When interstitial Mg in Zr3SnO8 (P-43m, no. 215) is calculated with r2SCAN, against HSE06's band edges, the donor energy level below the bottom of the conduction band is 1.24 eV, the acceptor ionization energy ΔEA from the valence band edge is 4.53 eV and the depth of the defect's deepest level from the nearer band edge is 1.24 eV.
When interstitial Li in Sr4Bi2O (I4mm, no. 107) is calculated with a hydrogen-like model (on r2SCAN+rVV10's band mass) (remark: a hydrogen-like estimate), the donor energy level below the bottom of the conduction band is 0.01 eV and the depth of the defect's deepest level from the nearer band edge is 0.01 eV.
When interstitial Ni in BeCdGe2As4 (I-4, no. 82) is calculated with r2SCAN, against HSE06's band edges, the donor energy level below the bottom of the conduction band is 0.83 eV and the depth of the defect's deepest level from the nearer band edge is 0.19 eV.
We ran r2SCAN, against HSE06's band edges on Ca substituting for La in LaP7 (P21/c, no. 14) and found that its donor energy level below the bottom of the conduction band is 1.15 eV, its acceptor ionization energy ΔEA from the valence band edge is 0.29 eV and its depth of the defect's deepest level from the nearer band edge is 0.29 eV.
When interstitial Zn in ferroelectric orthorhombic zirconium dioxide is calculated with r2SCAN, against HSE06's band edges, the donor energy level below the bottom of the conduction band is 1.38 eV, the acceptor ionization energy ΔEA from the valence band edge is 4.76 eV and the depth of the defect's deepest level from the nearer band edge is 1.38 eV.
We ran a hydrogen-like model (on r2SCAN's band mass) on Rh substituting for Ru in ordered RuSe0.5S1.5 (P21, no. 4) (remark: a hydrogen-like estimate) and found that its donor energy level below the bottom of the conduction band is 0.01 eV and its depth of the defect's deepest level from the nearer band edge is 0.01 eV.
When Nb substituting for W in cesium lanthanum double tungstate (P4/nnc, no. 126) is calculated with r2SCAN, against HSE06's band edges, the donor energy level below the bottom of the conduction band is 4.46 eV, the depth of the defect's deepest level from the nearer band edge is 1.59 eV, the acceptor ionization energy ΔEA from the valence band edge is 1.59 eV, the classical capture barrier is 3.91 eV and the peak position of the acceptor luminescence band is 3.78 eV.
When interstitial C in LiNbO3-type zinc metastannate is calculated with r2SCAN, against HSE06's band edges, the donor energy level below the bottom of the conduction band is 0.11 eV and the depth of the defect's deepest level from the nearer band edge is 0.25 eV.